Simulation summary

With r²SCAN, we obtain for Sc₂Sb (No. 129) a bulk modulus B of 77 GPa.
Calculations on Bi₂RuOsO₈ (No. 2) with r²SCAN yield a maximum local moment m_max of 1.23 μB, a saturation magnetization of 0.00 T and a magnitude of the spin polarization at the Fermi level of 100 %.